crystal; symmetry; functional; bulk modulus [GPa]
tetragonal MgNbGa2; P4/mmm; SOGGA; 114